[r2SCAN+rVV10] unsupported (001) nanosheet comprising 6 cationic layers of orthorhombic Pca21-ZrO2, polar axis c, with 2 × (O added as a peroxide) on each face per 27 Å² cell, faces named by its polarization as cut (remark: not checked against measurements; the film left that phase as it relaxed, and what it became depends on the search; rough, as the bare film leaves this phase): energy change from the bare film (per O added as a peroxide, taking up O2, negative if favorable) = 0.087 eV